Calculations on a recoiling In atom in indium gallium arsenide (InGaAs$_2$) (CuAu-ordered zinc blende structure, bonded to 4 As, 144-atom cell at 0 K, kicked about 3° off [001], 50° from pointing at a bonded neighbour, on a line that passes 2.0 Å from the As atom 1.7 Å ahead) with r2SCAN molecular dynamics (remark: not checked against measurements; from the kinematics of one head-on collision with a free atom) yield a threshold H ion energy for any lasting displacement damage of 522 eV, a threshold He ion energy for any lasting displacement damage of 138 eV, a threshold B ion energy for any lasting displacement damage of 57.2 eV, a threshold F ion energy for any lasting displacement damage of 36.9 eV, a threshold Ar ion energy for any lasting displacement damage of 23.5 eV and a threshold As ion energy for any lasting displacement damage of 18.8 eV.

With r2SCAN molecular dynamics, we obtain for a recoiling Al atom in cubic aluminium antimonide in F$\bar{4}$3m (bonded to 4 Sb, 144-atom cell at 0 K, kicked along [-1 -0.72 0.65], 11° from pointing at a bonded neighbour, on a line that passes 0.5 Å from the Sb atom 2.6 Å ahead) (remark: not checked against measurements; from the kinematics of one head-on collision with a free atom) a threshold H ion energy for any lasting displacement damage of 130 eV, a threshold He ion energy for any lasting displacement damage of 40.0 eV, a threshold B ion energy for any lasting displacement damage of 22.0 eV, a threshold F ion energy for any lasting displacement damage of 18.6 eV, a threshold Ar ion energy for any lasting displacement damage of 18.7 eV and a threshold As ion energy for any lasting displacement damage of 23.1 eV.

With r2SCAN molecular dynamics, we obtain for a recoiling W atom in WS2 (2H polytype, bonded to 6 S, 150-atom cell at 0 K, at r2SCAN+rVV10's lattice, kicked about 3° off [0001], 48° from pointing at a bonded neighbour, on a line that passes 0.2 Å from the S atom 4.7 Å ahead) (remark: not checked against measurements; not every stronger kick left damage; from the kinematics of one head-on collision with a free atom) a threshold H ion energy for any lasting displacement damage of 691 eV, a threshold He ion energy for any lasting displacement damage of 180 eV, a threshold B ion energy for any lasting displacement damage of 71.5 eV, a threshold F ion energy for any lasting displacement damage of 44.2 eV, a threshold Ar ion energy for any lasting displacement damage of 25.6 eV and a threshold As ion energy for any lasting displacement damage of 18.2 eV.